formula	symmetry	method	formation energy referenced to the R3m phases of BeHg₃S₂Te₂ and MgHg₃S₂Te₂ [meV atom⁻¹]
MgBe2Hg9S6Te6	Cm	r2SCAN+D3(BJ)	-6.109